cubic thallium hexachlorostannate (space group #225), -0.75% biaxial strain parallel to (001) by LDA (remark: doubtful) -> m<sub>h</sub>* (harmonic average over directions) 1.252 mₑ
rhombohedral Cd<sub>2</sub>Zn<sub>5</sub>Te<sub>7</sub> (space group #160) by r²SCAN -> electron band mass 0.10 mₑ